Computed values

With r2SCAN+rVV10, we obtain for the reaction N-H* + B(OiPr)3 → N-B(OiPr)2* + iPrOH (first ligand exchange) on β-Si3N4(0001) functionalized with 6.0 NH2 and 6.0 NH per square nanometer (calculated in a cell of 1.50 square nanometers) (remark: charges from the smooth valence density) an AIM charge of the reacting N atom in the transition structure of -1.89 e, an AIM charge of the reacting H atom in the transition structure of 0.56 e, an AIM charge of the reacting B atom in the transition structure of 2.36 e and an AIM charge of the reacting O atom in the transition structure of -1.26 e.

With r2SCAN+rVV10, we obtain for the reaction Mg(C5H5)2(g) → MgC5H5* + C5H5* (dissociative adsorption; MgC5H5 goes to the Ga atom and C5H5 to the N atom) at two top atoms that face each other across a trough (bare Ga and bare N) on GaN(11-20) surface without adsorbates (cell cross-section 1.14 nm² parallel to the surface) (remark: crowded by its periodic images; the saddle covers only a later part of the step) a Bader partial charge of the reacting nitrogen atom at the transition state of -1.39 e, a Bader partial charge of the reacting gallium atom at the transition state of 1.53 e and a Bader partial charge of the reacting magnesium atom at the transition state of 1.70 e.